Computed values

As measured, LaCrO3 (orthorhombic perovskite, Pnma) has an ordered moment of 2.5 μB (for Cr, neutron diffraction). As measured, LaCrO3 (orthorhombic, Pnma) has an optical gap of 3.4 eV (optical measurement). At the hybrid DFT (HSE06) level, LaCrO3 in Pnma (spins alternating (001) planes) shows a theoretical lowest direct band-gap energy E_dir of 4.035 eV and a maximum spin magnetic moment on a single atom of 2.423 μB.